Calculated properties

compound  symmetry  functional  result
Sc2SnSe4  Cmcm  r²SCAN  nearest neighbours (Sc–Se) 2.66 Å; nearest neighbours (Sn–Se) 2.78 Å
Rh2ScY  P4/mmm, no. 123  r²SCAN  nearest neighbours (Sc–Rh) 2.80 Å; nearest neighbours (Y–Rh) 2.95 Å
Fe6ZrGe4  R-3m, no. 166  r²SCAN  nearest neighbours (Fe–Ge) 2.49 Å; nearest neighbours (Zr–Ge) 2.63 Å
AlSnO4B  Pnma, no. 62  r²SCAN  nearest neighbours (B–O) 1.37 Å; nearest neighbours (Al–O) 1.84 Å; nearest neighbours (Sn–O) 2.17 Å
C11H10CdN2O5  P-1, no. 2  r2SCAN+rVV10  nearest neighbours (N–Cd) 2.22 Å
Mg3Ba5  P4/mmm, no. 123  r²SCAN  nearest neighbours (Ba–Mg) 3.77 Å
PaAuSr2S5  Cmc2_1, no. 36  r2SCAN+rVV10  nearest neighbours (Au–S) 2.40 Å; nearest neighbours (Pa–S) 2.57 Å; nearest neighbours (Sr–S) 2.91 Å
TlFr2F3  Cmcm, no. 63  r²SCAN  nearest neighbours (Tl–F) 2.39 Å; nearest neighbours (Fr–F) 3.02 Å
Tm2OS2  P2_1/c, no. 14  r²SCAN  nearest neighbours (Tm–O) 2.20 Å; nearest neighbours (Tm–S) 2.68 Å
Ga5Ag7La  Imm2, no. 44  r²SCAN  nearest neighbours (Ga–Ga) 2.63 Å; nearest neighbours (Ag–Ga) 2.69 Å; nearest neighbours (Ag–Ag) 2.81 Å; nearest neighbours (La–Ag) 3.21 Å
In5Pd6Hf  Cmmm, no. 65  r²SCAN  nearest neighbours (Hf–Pd) 2.79 Å; nearest neighbours (Pd–In) 2.80 Å
PbV6O11  C2/m  r2SCAN+U  nearest neighbours (V–O) 1.85 Å; nearest neighbours (Pb–O) 2.66 Å
AgCu2Pd3  P4/mmm, no. 123  r²SCAN  nearest neighbours (Pd–Cu) 2.60 Å; nearest neighbours (Ag–Ag) 2.81 Å
Pt5Ag7  Pm  r²SCAN  nearest neighbours (Ag–Ag) 2.74 Å; nearest neighbours (Pt–Pt) 2.74 Å
Ir5MnTi6  Cmmm, no. 65  r²SCAN  nearest neighbours (Ti–Ir) 2.63 Å; nearest neighbours (Ti–Mn) 2.63 Å
Ru2Ba3O7  Cmmm, no. 65  r2SCAN+rVV10  nearest neighbours (Ru–O) 1.98 Å; nearest neighbours (Ba–O) 2.71 Å